At the r2SCAN level, the hydrogen-lithium pair (Hᵢ–Li_Ga) in beta-Ga₂O₃ (C2/m) (Ga site (4 × O, 1.84–1.87 Å), q = -1) shows a Bader charge of O (one atom 1.2 Å from the defect's centre) of -1.32 e, a Bader charge of O (one atom 2.1 Å from the defect's centre) of -1.32 e, a Bader charge of O (mean over 2 atoms 2.5 Å from the defect's centre) of -1.32 e, a Bader charge of O (mean over 2 atoms 2.7 Å from the defect's centre) of -1.31 e, a Bader charge of Ga (mean over 3 atoms 2.9 Å from the defect's centre) of 2.00 e and a Bader charge of Ga (mean over 2 atoms 3.1 Å from the defect's centre) of 1.90 e.
According to ωB97M-V/SMD//B3LYP-D4, the In-O bond-breaking reaction in wet etching of In silicate by aqueous H₃PO₄ (cluster model In(OH)₂(H₂O)-OSi(OH)₃) (plus 3 explicit H2O, etchant conc. 1 M, route beginning with attachment of the incoming group to the metal) (remark: this method missed its lab check; includes the metal's uptake of water; the metal may hold too few waters; forms with a further bridge, which can be much lower, were left out) has a Gibbs energy of the product complex relative to the separated reactants (25 °C) of -74.9 kJ/mol.
At the one-shot HSE06 on r2SCAN+rVV10 orbitals and geometries level, a free-standing brookite TiO₂ nanosheet with (010) faces and 6 cation layers (indexing cell 9.2 Å × 5.4 Å × 5.1 Å, HF uptake of 2 per 47 Å² per side) (remark: not checked against measurements; sensitive to the arrangement of H; the k-mesh can miss a band edge) shows an ionisation energy (face with the higher vacuum level) of 9.07 eV and an ionisation energy (face with the lower vacuum level) of 8.69 eV.
According to r2SCAN, an H atom (neighbours Zn at 1.75 Å (which has 4 O); nearest O at 2.53 and 2.64 Å; H at 0.922 Å) at an O vacancy holding two H (charge +1; as H2; the missing O was bonded to 2 Ga and 2 Zn; nearest metals Ga at 2.2 Å, Ga at 2.3 Å, Zn at 2.3 Å, Zn at 2.4 Å and Zn at 3.4 Å) in amorphous Ga-Zn oxide (Ga:Zn = 2:1) (remark: a learned potential made the glass; this form is never the stable one in HSE06) has a net s spin on the atom (in its PAW sphere) of 0.043 electrons.
At the DLPNO-CCSD(T)/CBS//B3LYP-D4 plus ωB97M-V/SMD solvation level, the aqueous cleavage of the Si-H bond of Si(CH3)3-H (a cluster model of hydrogen-rich SiC or SiCO) by F⁻ (3 added explicit waters, c(etchant) = 1 mol/L, along the associative path) (remark: this method missed its lab check) shows a Gibbs energy of the product complex relative to the separated reactants (25 °C) of 6.7 kJ/mol.
According to r2SCAN, an O atom (bonded to 1 Ga and 2 Zn; 2.82 Å from the defect) at an O vacancy holding one H (charge +1; as H on metal; the missing O was bonded to 1 Ga and 2 Zn; nearest metals Ga at 1.8 Å, Zn at 1.9 Å, Zn at 2.4 Å, Zn at 3.3 Å and Zn at 3.4 Å) in amorphous Ga-Zn-O with Ga:Zn = 1:2 (remark: not checked against measurements; a learned potential made the glass; without the cell's charged background, about 0.2 eV higher per unit of positive charge; with the core hole its sign may differ) has an initial-state O 1s binding-energy shift (relative to its element's mean in the defect-free film) of 0.09 eV and an initial-state O 1s binding-energy shift (relative to the same atom without the defect) of 0.29 eV.
According to PBEsol, wurtzite AlN with Sr on 25% of the cation sites and Hf on 25% of the cation sites (stress-free, one quasi-random Al24Sr12Hf12N48 cell, uniform polarization reversal through the layered hexagonal structure) (remark: not checked against measurements) has a switching barrier of 150.8 meV per formula unit, an energy of the reversed state relative to the start, with the dopants left in place of -5.5 meV per formula unit and a spontaneous polarization (half the charge switched along c) of 97.1 μC/cm².
At the r2SCAN+rVV10 level, a surface O atom (bonded to 2 Al, and to Al of the adsorbate; 0.1 Å below the adsorbate-free surface's top heavy atom; one of 2 alike) beside the adsorbed product of the step O-H* + O-AlMe2* → (O)2AlMe* + CH4 (earlier: AlMe3 monomer binds at O-H and loses Me as CH4) on hydroxylated α-Al2O3(0001), with 15.3 bridging OH per nm² (coverage 0.73 per nm²) (remark: the product may have lower forms) shows a shortest bond length O-Al of 1.78 Å, a longest bond length O-Al of 1.89 Å and a bond length O-Al (to the adsorbate) of 1.73 Å.
At the HISS + transition-state theory with r2SCAN prefactors level, interstitial H in amorphous In-Ga-Zn oxide (In:Ga:Zn = 2:1:3) (162-atom sample no. 3) (remark: a learned potential made the glass; the activation energy is too high, to judge by measurements) shows a log10 of the diffusivity's Arrhenius prefactor in cm²/s (charge +1, 100 to 400 °C) of -0.8.
At the RPBE on r2SCAN+rVV10 geometries level, an MFM capacitor at 0 V (ferroelectric: tetragonal P4mm PbTiO₃ (001), both electrodes: Pt (001)) (PbO-terminated, 17 cation planes thick, fcc Pt electrodes lattice-matched to the film, sharp monodomain model, top interface's terminal cations fully replaced by Ba) (remark: not checked against measurements; carriers spilled into the film in r2SCAN+rVV10, so barriers and fields reflect a pinned band edge, not the interface; such voltages were far off in lab checks, mostly with the wrong sign) shows a built-in voltage (top electron barrier minus bottom, at zero displacement field) of -0.37 V.
At the optB88-vdW//rev-vdW-DF2 level, MoO2Br2 adsorbed on Mo(321) precovered with 7.2 CO per nm² (1.11 nm² cell) (remark: the same calculation in rev-vdW-DF2 missed its lab check on clean surfaces; the layer rearranges into a higher form than its reference, and a lower one may exist; it may split as it lands; an adsorbed state may be short-lived) shows a change in adsorption energy from the clean surface (positive if weaker) of 1.72 eV.
At the r2SCAN level, interstitial Ru in zinc-blende ZnS (F-43m) (remark: the spin is unsure; a lower state may be missing) shows a local moment on the Ru atom (charge 0, in its PAW sphere) of 1.69 μB and a local moment on the Ru atom (charge -1, in its PAW sphere) of 0.80 μB.
According to PBEsol on rescaled r2SCAN geometries, a suspended (001)-oriented film, 0.61 nm in thickness, of orthorhombic PdSi (Pnma) (8 atomic layers thick, Si surface and Pd subsurface layers on each side, 0.73 Å apart before relaxation) (remark: this method missed its lab check on elements' work functions) has a work function of 4.62 eV.
According to HSE06 (partly with r2SCAN force constants) + T-matrix and Boltzmann transport, substitutional cobalt on the zinc site in rhombohedral GaInO₄Zn (R3m) (ordered host, defect charge +1, spin moment 4 μB per defect, carrier scattering of phonons omitted, defect density 1E20/cm³, direction-averaged) (remark: the same calculation in r2SCAN missed its lab check on dopants that give free carriers; the defect's scattering is probably a little low; leaves out scattering by the defect's spin or reorientation; the change in the bonds probably reaches beyond the atoms calculated; the real, disordered material conducts heat much less well) has a lattice thermal conductivity at 300 K (free paths limited by boundaries to 20 nm) of 5.44 W/(m K), a lattice thermal conductivity at 300 K (free paths limited by boundaries to 100 nm) of 9.50 W/(m K) and a lattice thermal conductivity at 300 K (free paths limited by boundaries to 1000 nm) of 15.9 W/(m K).
At the PBEsol level, zinc blende ZnS with Cd on 8.33% of the cation sites (stress-free, one quasi-random Zn44Cd4S48 cell) (remark: not checked against measurements) shows a lattice constant a of 5.394 Å.
According to r2SCAN+rVV10, the band of the bend of OH bonded to Si (2 modes per cell) at the reacting site before the step O-HfI3* + H2S → O-HfI2(SH)* + HI (earlier: HfI4 binds at O-H and loses I as HI) on hydroxylated (101) face of α-cristobalite SiO₂ with 4.9 OH nm⁻² present as single silanols (supercell cross-section 1.6 nm²) (remark: such values missed their lab check in r2SCAN+rVV10) has a harmonic wavenumber of the band's lowest mode of 873 cm-1 and a harmonic wavenumber of the band's highest mode of 879 cm-1.
At the TASK on r2SCAN+rVV10 geometries level, a wurtzite Al₀.₆₇Sc₀.₃₃N(0001) thin-film capacitor with its top and bottom Mo(110) electrodes shorted together (8 cation planes thick, ordered alloy with zigzag chains of the rarer cation, bcc Mo strained to fit the film, abrupt single-domain model, with Pt in place of the metal of the electrode's first plane at its top interface, polarized away from the top interface) (remark: the same calculation in HSE06 missed its lab check; an electrode reconstructed) shows an electron barrier (interface that the polarization points away from) of 2.40 eV, an electron barrier (interface that the polarization points toward) of 1.71 eV, a hole barrier (interface that the polarization points away from) of 1.40 eV and a hole barrier (interface that the polarization points toward) of 2.09 eV.
At the HISS level, a Si vacancy near the interface of SiO2 on relaxed Si0.75Ge0.25(001) (3.8 Å into the Si0.75Ge0.25 from interface 1, at a site bonded to 1 Ge + 3 Si) (remark: one site in one model; one charge is only metastable; includes a wider rearrangement of the stack; the carrier is trapped on other atoms nearby; its rebonding leaves an atom further out short of a bond; the defect moves or rebonds away from this site; the same calculation in HSE06 missed its lab check) shows a transition level above valence band of Si0.75Ge0.25 (0/-2) of 1.48 eV.
According to HSE06 at r2SCAN's lattice, the silicon-lanthanum pair (Si_Zr–La_Zr) in monoclinic O₂Zr (P2₁/c) (charge -1, C1 symmetry, local vibrational mode: the highest of 3, mainly a stretch of O-Si) (remark: its lab check passed, but had no case like this) has a harmonic wavenumber of 958 cm-1.
According to r2SCAN, HfO₂ (monoclinic, P21/c) with an S anion-site fraction of 1.56% (Hf₃₂O₆₃S cell at its equilibrium lattice parameters) (remark: not checked against measurements) has an energy relative to the polar Pca21 phase of -61.4 meV per formula unit.
According to LAK, Y on Hf's site in a stack of monoclinic HfO2(010) between Mo(110) electrodes (2.6 Å from the electrode's outer plane at interface 1, at a site bonded to 1 Mo + 5 O, 9.4×10¹³ per cm²) (remark: one site in one model) has a number of Bader electrons that the electrode gains from the defect of -0.24 and a Bader charge of the Y atom of 2.10 e.
At the HSE06 ΔSCF on r2SCAN+rVV10 geometries level, an O atom (in C5HF6O2; bonded to C, and to Mg of the surface; accepting an H bond from O; one of 2 alike) of reacted hexafluoroacetylacetone (enol) (split into C5HF6O2 (on Mg) and H (on O)) on MgO(100) (clean surface) (surface coverage 0.71 nm⁻²) (remark: not checked against measurements; other products may be lower; less sure, as electrons probably drifted into a level that the hole pulls down) shows a core-level O 1s binding-energy shift (relative to O bonded to C in gaseous Hhfac) of -2.54 eV.
At the r2SCAN+rVV10 level, rock salt GaN with Mg on 16.7% of the cation sites and Ta on 8.33% of the cation sites (stress-free, one quasi-random Ga36Mg8Ta4N48 cell) (remark: this method missed its lab check) shows an energy relative to the wurtzite phase of 540.6 meV per formula unit.
According to DD-PBE0 on HSE06 geometries, the manganese-calcium pair (Mn_Ga–Ca_Ga) in α-GaN (charge state +1, S = 1, approximately Cs symmetry) has a net spin on all the Ca atoms of 0.00 electrons, a net spin on all the Ga atoms of 0.10 electrons, a net spin on all the Mn atoms of 2.01 electrons and a net spin on all the N atoms of -0.11 electrons.
According to ωB97M-V//ωB97X-D3(BJ), the gas-phase dissociation SMe⁺ (rearranged) → CH3 + S⁺ (parent molecule: methanethiyl radical) (remark: not checked against measurements) has a dissociation energy at 0 K of 5.70 eV.
At the optB88-vdW on rev-vdW-DF2 geometries level, an ordered monolayer of the thiol C10H5F17S (R-SH → RS* + ½ H2, R = 1H,1H,2H,2H-perfluorodecyl) on clean rhenium (0001) surface (areal density 2.54 nm⁻², 1-molecule supercell) (remark: this kind of calculation missed its lab check; such changes were mostly too negative; noisy by about 0.05 eV) shows a change in work function on coating of -0.70 eV.
At the rev-vdW-DF2//r2SCAN+rVV10 level, WCl6 adsorbed on Si(100)-(2×1), with one OH and one H on each dimer, and every OH on the same side of the row (coverage 0.85 per nm², intact) (remark: not checked against measurements; its spin isn't that in which it was relaxed; the gap nearly closes, so it's sensitive to the cell and method; the surface is metastable, as it has a lower form; at best metastable, as a reacted form is lower in r2SCAN+rVV10) shows an adsorption energy (negative if bound) of -0.73 eV.
According to one-shot HSE06 on r2SCAN+rVV10 orbitals and geometries, a free-standing (111) film of 5 cation layers cut from rhombohedral (R3) HfO2 (indexed on a 5.1 × 5.1 × 5.1 Å cell, with 2 × (O replaced by 2 F) on each face per 44 Å² cell, faces named by its polarization as cut) (remark: not checked against measurements; the film left that phase as it relaxed, and what it became depends on the search; the k-mesh can miss a band edge) has an ionisation energy (polarization's positive face) of 10.21 eV, an ionisation energy (polarization's negative face) of 10.21 eV, an electron affinity (polarization's positive face) of 3.51 eV, an electron affinity (polarization's negative face) of 3.51 eV and a theoretical band gap (counting any surface states) of 6.70 eV.
At the RPBE//r2SCAN+rVV10 level, the reaction Y* + GaCl3(g) → [1 Ga in Y's place]* + YCl3(g) at a top Y atom (originally bonded to 5 O) on Y₂O₃ (bixbyite), (111) surface, no adsorbates (1.94 nm^2 surface supercell) (remark: not checked against measurements) shows a reaction energy of the conversion of 1.49 eV.
At the HSE06 on r2SCAN geometries level, a Ga atom (neighbours O at 1.79, 1.87, 1.99 and 2.24 Å; H at 1.63 Å; nearest metal Ga at 2.80 Å; 1.63 Å from the defect) at an O vacancy holding one H (charge +1; as H on metal; the missing O was bonded to 3 Ga; nearest metals Ga at 1.7 Å, Ga at 1.9 Å, Ga at 2.2 Å, In at 3.2 Å and Ga at 3.7 Å) in amorphous In-Ga-O with In:Ga = 1:2 (remark: such values missed their lab check; a learned potential made the glass; includes a lasting rearrangement of the glass; the sign means little, as η is near 1) shows a quadrupole coupling C_Q of ⁷¹Ga of 21.1 MHz and a field-gradient asymmetry η of 0.91.
According to PBEsol on r2SCAN geometries, vacancy-assisted silver migration in orthorhombic CMo₂ (Pbcn) (Mo-site substitution plus Mo vacancy, a < c < b cell convention) (remark: not checked against measurements) has a solute-vacancy binding energy (positive if they attract) of 0.47 eV.
According to PBEsol on r2SCAN+rVV10 geometries, RP-phase Sr₄Zr₃O₁₀ ((001)-oriented film under 0% biaxial strain, space group P21/c, axes of the ideal Ruddlesden-Popper cell with a ≤ b) (remark: not checked against measurements; the Ruddlesden-Popper cell can't hold tilts that may lower it) has a mean Born effective charge of Sr along a of 2.43 e, a mean Born effective charge of Sr along b of 2.43 e, a mean Born effective charge of Sr along c of 2.58 e, a mean Born effective charge of Zr along a of 5.88 e, a mean Born effective charge of Zr along b of 5.88 e and a mean Born effective charge of Zr along c of 5.51 e.